Calculated properties

trigonal ordered CdSe0.5Te0.5 in P3m1, #156 by r2SCAN+rVV10+SOC → ΔHf -0.59 eV/atom
TaMo3S5Te3 in Pm, -3.6% biaxial strain in the (001) plane, other dimensions held by PBE+D3(BJ) → density of states within about 0.4 eV of the Fermi energy 0.278 states/eV per atom, strain energy 38.90 meV/atom, average in-plane stress (σxx + σyy)/2 (tensile > 0) -9.318 GPa
rhombohedral ordered Al0.5In1.5O3 in R-3, #148, R3 order with 12% unlike pairs by DFT-r2SCAN → average volume per atom 11.7 A^3/atom
cubic Rb4MoS4 in P-43m, #215 by PET-OMat-S (machine-learned potential) → bulk modulus B0 13 GPa
Ga4PAs3 in Cm by GFN1-xTB (tight binding) (remark: without LO-TO splitting) → highest optical phonon frequency at Γ 295 cm⁻¹
orthorhombic ordered W0.5Mo0.5 in Cmmm, #65, -3% biaxial strain in the (001) plane by EAM (force field) → softest optical mode frequency at q = 0 (negative if unstable) 139.6 cm⁻¹
Bi2Te2Se, 2D slab, +2% biaxial strain in its plane by PBE+D3(BJ) → hole effective mass (harmonic mean over directions) 0.582 m_e
Mo2Re2ZnAl in Cm, +1.2% biaxial strain in the (100) plane by PET-OMAD-S (machine-learned potential) → strain energy 3.124 meV/atom, average in-plane stress (σxx + σyy)/2 (tensile > 0) 2.888 GPa
NiAs-type titanium arsenide by MS2 → density of states within about 0.2 eV of the Fermi energy 0.746 states/eV per atom, Fermi velocity averaged over the Fermi surface 3.232 10⁵ m/s
cubic Mn3AlC in Pm-3m, #221, no spin by DFT (LDA) (remark: doubtful: it includes the strain energy of another functional's geometry) → energy difference ΔE with respect to the ferromagnetically initialised state 129.4 meV per Mn atom
orthorhombic Ba2BiTaO6 in Amm2, #38 by DFT-r2SCAN (remark: doubtful) → average electron effective mass 8.19 m_e
orthorhombic SnGe2N4 in Imma, #74, +0.75% biaxial strain in the (001) plane by DFT-PBE → average electron effective mass 0.12 m_e
In2GaPSb2 in P3m1 by DFT-PBE → bulk modulus B0 45 GPa
rhombohedral lanthanum orthoferrite in R-3c, #167 by WC → magnetization M 0.00 Bohr magnetons per atom [experimental value: LaFeO3 (orthorhombic perovskite, Pnma): saturation moment per atom = 0.0088 μB (single crystal, in a saturating field, weak ferromagnetic moment of canted antiferromagnet, bulk)]
monoclinic ordered Mg0.5Zn0.5Cl2 in P2/m, #10 by PBE+D3(BJ) → D_calc 2.961 g/cc, average nearest-neighbor distance 2.478 Å, a 6.197 Å, b-axis lattice constant 3.584 Å, length of lattice vector c 6.199 Å, lattice parameter β (conventional cell) 109.4 deg
ScTaAlAs in Pmmn by DFT-r2SCAN → average volume per atom 19.2 A^3/atom